First-principles data

Compound; Symmetry; Method; Remark; Result
Li2PbCeBr8; P-1; r²SCAN+rVV10; -; "calculated Eg (direct) 0.82 eV; calculated band gap with SOC 0.74 eV"
rhombohedral Hf₄CaN₅; R3̄m; r2SCAN; -; "CIE L* 93; CIE a* -14; color parameter b* 55; CIELAB chroma C* 57"
triclinic Mg₃Mo₂O₁₁Se; P1̄; r2SCAN; -; E_form -2.28 eV per atom
tetragonal Ni₄Y₂GeP₃; P4mm; r2SCAN; -; resistivity–mean free path product along the worst axis 15.3 ×10⁻¹⁶ Ω m²
tetragonal Pt₂YGe₂; P4/nmm; r2SCAN; -; "CIE L* 74; CIE a* 9; color parameter b* 8; CIELAB chroma C* 12"
orthorhombic AlRh₃Mg₂; Cmmm; r2SCAN; metallic, and in good metals electrons carry most of the heat; "K/μ 1.80; longitudinal acoustic velocity 5.92 km s⁻¹; vt 3.35 km s⁻¹; average sound velocity 3.72 km s⁻¹; Debye temperature 458 K; minimal lattice thermal conductivity (k_min) 1.2 W/m-K"
BiMgF5; P21/c; r²SCAN shifted to the HSE06 gap + spin-orbit coupling; -; "refractive index at 35° from [001] at a wavelength of 589 nm 1.62; n (E ∥ b, λ = 589 nm) 1.63; principal refractive index at 589 nm (40° from a) 1.66"
tetragonal Cu₂AgSbSe₄; I4̄2m; r2SCAN; -; "interband part of Im ε(ω) at a photon energy of 3 eV 7.5; interband part of Im ε(ω) at a photon energy of 5 eV 5.9"
tetragonal Zn₂Tl₃F₇; I4/mmm; r²SCAN shifted to the HSE06 gap; -; "static index of refraction (electronic only) 1.85; ε∞ 3.42; refractive index at a wavelength of 589 nm 1.89; birefringence in the long-wavelength limit 0.005; optical birefringence at 589 nm 0.006; V-number 28"
cubic strontium hexafluorozirconate (SrZrF₆); Fm3̄m; r²SCAN shifted to the HSE06 gap; -; "direct optical absorption onset E_onset at 10 μm⁻¹ 9.78 eV; α_dir(589 nm) 0.00 per μm; photovoltaic efficiency limit of a 0.5 μm film from direct optical transitions 0.0 %"
monoclinic Zn₃BaGe₂; C2/m; r2SCAN; -; "CIE L* 79; CIE a* -1; color parameter b* -2; CIELAB chroma C* 2"
orthorhombic Ag₂CoY₅; Pbam; r2SCAN; -; "bandwidth of hyperbolic dispersion 0.00 eV; mean imaginary part of the interband dielectric function from 800 to 2500 nm 39"
monoclinic ZnRb₂PH; P2₁/m; r²SCAN+rVV10; -; "effective mass of holes in the b direction 0.75 mₑ; effective mass of holes in the c direction 7.9 mₑ; mh* (⊥ bc plane) 23 mₑ"
orthorhombic Au₃Pd₂Sr₃; Cmcm; r2SCAN; -; E_form -0.73 eV per atom
rhombohedral PuNaBr₆; R3̄; r²SCAN+rVV10 shifted to the HSE06 gap; -; "refractive index for 589 nm light polarised normal to the c axis 2.09; nc(589 nm) 1.85"
triclinic C₁₄H₂₆N₂O₁₂Zn; P1̄; r²SCAN+rVV10; -; "modulus of rigidity 7.9 GPa; elastic modulus 21.0 GPa; Poisson's ratio σ 0.34; density ρ 1.68 g/cm^3; bulk modulus 16.9 GPa; universal anisotropy index A^U 13"